We ran B3LYP-D4/C-PCM on the second TS of aqueous Sc–O bond scission by the HF/H3O⁺ pair in Sc(OH)2(H2O)-OSc(OH)2(H2O) (a molecular model of Sc2O3) (3 further explicit waters, etchant at 1 mol/L, its parts already together, a path on which the metal first binds the new group; at this point: Sc-O breaks) and found that its interatomic distance r(Sc-O) for the bond to the departing group is 2.918 Å and its abs(ν_imag) is 96 cm⁻¹.